Computed values

Q: What does DFT-PBEsol give for the protactinium silicide PaSi<sub>3</sub> (Pm-3m, cubic)?
A: The magnetic moment is 0.0 μB per atom.

Q: What does DFT (r2SCAN) give for intermetallic RuAl<sub>3</sub> (P4<sub>2</sub>/mnm, tetragonal)?
A: The magnetic moment is 0.0 μB per atom.

Task: estimate the DFT (r2SCAN) result for BaGe2O5 (Cmce).
Answer: magnetic moment 0.0 μB per atom

Q: What does r2SCAN+U give for Ag2Zn2Fe(PO4)3 (Cc)?
A: The magnetic moment is 0.0 μB per atom.